DFT results

formula, space group, case, method, remark, result
Rb4SeS, "P4/mmm, tetragonal", -, PET-MAD-S 1.6+D3(BJ) (machine-learned potential), -, volume per atom 40.0 Å³/atom
Ga2TeSe, -, "neutral antisite Te on the Ga sublattice (next to 1 Ga and 3 Te) in a sheet, 36-atom cell", DFT-PBEsol, doubtful, work function 4.68 eV
GaScY2N4, "Cm, monoclinic", "(010) face, 8.1 Å film", DFT-r2SCAN, -, EA 2.51 eV
Sn5CdO6, "Pmm2, orthorhombic", -, DFT (LDA), -, electronic density of states near the Fermi level (within about 0.4 eV) 0.134 states/eV per atom
Al5P3N2, "R3m, rhombohedral", -, PET-MAD-S 1.6 (machine-learned potential), -, ΔEf -0.76 eV atom⁻¹
TaHfN2, "P-6m2, hexagonal", "(11-20) face, 6.0 Å film", PET-MAD-S 1.6 (machine-learned potential), -, surface energy σ 2.76 J/m2
Ni2GeSi, "P2_1/m, monoclinic", -, DFT-PBE, -, a-axis length 5.292 Å; cell length b 3.407 Å; c-axis length 5.764 Å; mass density 6.971 g/cm^3; average nearest-neighbor distance ⟨dNN⟩ 2.317 Å; angle β between the conventional lattice vectors a and c 90.02 deg
LuNaS2, "R-3m, rhombohedral", "Bi atom occupying a S lattice site, 1 in 14", WC, doubtful: it includes the strain energy of another functional's geometry, ΔE_sub 4.74 eV